Computed values

DFT-r2SCAN run on Al3Sc4Tc3Zr2 [P-3m1], (01-11) slab finished: surface energy σ = 1.92 J/m^2
DFT-r2SCAN run on Nb3Sn2Ta3 [Pmm2] finished: ΔHf = -0.16 eV/atom
DFT-r2SCAN run on OSc [Fm-3m] finished: calculated density = 4.61 g/cm^3, E_hull (compound itself excluded from the hull) = 98 meV per atom, E_coh = 6.55 eV/atom, N(EF) = 0.45 per eV per atom
DFT-HSE06 run on Bi3LaSr3 [C2] finished: theoretical bandgap energy = 0.89 eV
DFT-HSE06 run on Te4Tl2Zn3 [C2/c], temperature: 300 finished: κL,c (300 K, BTE, HSE06) = 0.51 W/m·K
DFT-r2SCAN run on SZr6 [F222] finished: ΔHf = -0.49 eV/atom
perturbation theory (r²SCAN) run on CuSbSeTe [Pnma], temperature: 600, bands: hse06, carriers: electrons, doping: 19 finished: ε∞ used in AMSET = 16.1
PBE0 run on Al4SnSrTe8 [C2] finished: theoretical minimum direct band gap = 3.01 eV, theoretical Eg^SOC = 2.49 eV, calculated density = 4.83 g/cm^3
r²SCAN+U run on CoCr4MnO8 [F-43m] finished: modulus of rigidity = 76 GPa, Young's modulus E = 201 GPa
DFT-r2SCAN run on Cu11Pd2Zn7 [I4/mmm] finished: theoretical bandgap energy = 0.00 eV
r²SCAN+rVV10 run on Ta2Ru4CdSn [I41/amd] finished: cell volume per atom = 15.6 Å³/atom
DFT-r2SCAN run on As3Be2PSi2 [C2] finished: cell volume per atom = 18.4 Å³/atom